crystal  space group  system  observed  theory  remark  result
ordered CuCo2Sn0.75Si0.25  R-3m  pressurized to 4 GPa  -  PBEsol  doubtful: the average over energy may be far from the value at the Fermi level itself, and can even change the other way  density of states within about 0.4 eV of the Fermi energy 1.048 states/eV per atom
Nb4Co3Ni3Cu2  Pm  -0.8% (001) biaxial strain  -  r²SCAN+SOC  -  density of states within about 0.4 eV of the Fermi energy 1.156 states/eV per atom
VZnHgGa  Pmmm  -  -  r2SCAN  -  density of states within about 0.4 eV of the Fermi energy 0.456 states/eV per atom
Sr2FeMoO6  P4/mmm  P4/mmm order with 33% unlike pairs  -  r2SCAN  -  density of states within about 0.4 eV of the Fermi energy 0.235 states/eV per atom; degree of spin polarisation around E_F -37.27 %; largest single-site spin moment (m_max) 3.884 μ_B; ΔE vs. Fm-3m order 42.19 meV atom⁻¹
ScZr3Cu4  I4/mmm  I4/mmm chemical order, 50% hetero-pairs  -  GAM  -  density of states within about 0.4 eV of the Fermi energy 1.175 states/eV per atom
ordered AgGaS0.5Te1.5  Pm  P1 chemical order, 50% hetero-pairs  -  r2SCAN  -  density of states within about 0.4 eV of the Fermi energy 0.222 states/eV per atom; ΔE vs. C2 order 116.2 meV atom⁻¹
NiAgSn6  P3  -  -  PBEsol  -  density of states within about 0.4 eV of the Fermi energy 0.443 states/eV per atom; Γ-point frequency of the computational cell's topmost phonon branch 234.4 cm^-1; ΔE vs. R-3 order 10.66 meV atom⁻¹
Ti2Ir2CoCuAl2  P-4m2  uud state  -  HSE06  -  density of states within about 0.4 eV of the Fermi energy 0.404 states/eV per atom; degree of spin polarisation around E_F 9.27 %; largest single-site spin moment (m_max) 1.726 μ_B
Ta5CoRu5Pt  Imm2  -  -  PBEsol  -  density of states within about 0.4 eV of the Fermi energy 0.781 states/eV per atom
Ba2MnNbO6  Fm-3m  ferromagnetic (111) sheets with alternating magnetization  -  r2SCAN  -  density of states within about 0.4 eV of the Fermi energy 0.270 states/eV per atom; largest single-site spin moment (m_max) 3.715 μ_B; energy relative to the FM-initialized state 182.8 meV per Mn atom
TiCoGe  Pnma  -  -  AM05  -  density of states within about 0.4 eV of the Fermi energy 0.770 states/eV per atom
WSTe  F-43m  -  -  PBEsol  -  density of states within about 0.4 eV of the Fermi energy 0.631 states/eV per atom
AlMn  P4/mmm  -1.2% (001) biaxial strain  unstrained AlMn (τ, P4/mmm): ordered moment 1.94 μB (for Mn)  PBEsol  not the ground state  density of states within about 0.4 eV of the Fermi energy 1.338 states/eV per atom; largest single-site spin moment (m_max) 1.585 μ_B; elastic strain energy 1.948 meV atom⁻¹; direction-averaged in-plane stress σ_ip (positive for tension) -2.149 GPa
MnFe8Co3Pd4  P4mm  -  -  r2SCAN  -  density of states within about 0.4 eV of the Fermi energy 0.568 states/eV per atom; degree of spin polarisation around E_F -56.42 %; shear modulus (VRH average) 80.48 GPa; Hill-averaged Young's modulus 209.2 GPa; elastic constant C11 296.1 GPa; elastic constant C12 84.93 GPa
SnMo3Se6Te2  P3m1  pressurized to 4.5 GPa  -  vdW-DF-cx  -  density of states within about 0.4 eV of the Fermi energy 0.606 states/eV per atom
TiCo6Ge6  P6/mmm  -2.25% [0001] uniaxial strain  -  optB88-vdW  -  density of states within about 0.4 eV of the Fermi energy 0.726 states/eV per atom
Fe5PdNi6  Cmmm  -  -  PBEsol  -  density of states within about 0.4 eV of the Fermi energy 0.882 states/eV per atom; degree of spin polarisation around E_F -44.40 %; largest single-site spin moment (m_max) 2.737 μ_B
MgNi2Te3  P6322  +1.6% biaxial (0001) strain at constant perpendicular cell length  -  PBEsol+SOC  -  density of states within about 0.4 eV of the Fermi energy 0.629 states/eV per atom; elastic strain energy 5.827 meV atom⁻¹; direction-averaged in-plane stress σ_ip (positive for tension) 2.809 GPa
Au9In4  P-43m  +1.5% (001) biaxial strain  -  WC  -  density of states within about 0.4 eV of the Fermi energy 0.239 states/eV per atom
Sr2NiO3I  P4/nmm  -  -  r2SCAN  -  density of states within about 0.4 eV of the Fermi energy 0.427 states/eV per atom; degree of spin polarisation around E_F 31.29 %; shear modulus (VRH average) 21.09 GPa; Hill-averaged Young's modulus 52.61 GPa; elastic constant C11 107.4 GPa; elastic constant C12 51.08 GPa
Sr3Ru2O7  I4/mmm  -  -  r2SCAN  -  density of states within about 0.4 eV of the Fermi energy 0.260 states/eV per atom; degree of spin polarisation around E_F -80.85 %
Pd2AuCuSn4  P-31m  -  -  LDA  -  density of states within about 0.4 eV of the Fermi energy 0.382 states/eV per atom
Ca4As2HBr  R-3m  R-3m chemical order, 20% hetero-pairs  -  r2SCAN  -  density of states within about 0.4 eV of the Fermi energy 0.604 states/eV per atom
ordered Al4.5In1.5N  P-3m1  in the Sc9In3N2 lattice  -  HISS  -  density of states within about 0.4 eV of the Fermi energy 0.302 states/eV per atom